Simulation summary

| Compound | Method | Remark | Result |
|---|---|---|---|
| Ge in place of one Ni atom 4.0 Å below the ferromagnetic Ni(111) surface | RPBE on rescaled rev-vdW-DF2 geometries | the same calculation in rev-vdW-DF2 missed its lab check on pure metals | substitution energy of Ge for Ni relative to solid Ge and ferromagnetic bulk Ni -0.74 eV |
| reaction of BCl3 with HI to form BCl2I and HCl in the gas phase | ωB97X-D3(BJ) | - | d(B–I) of the new bond in the first product 2.11 angstrom; Mayer bond index for the B-I bond formed in the first product 1.32; q_B (Hirshfeld, product 1) 0.11 e; distance between the newly bonded H and Cl atoms in the second product 1.28 angstrom; H-Cl Mayer BO (bond formed, product 2) 0.99 |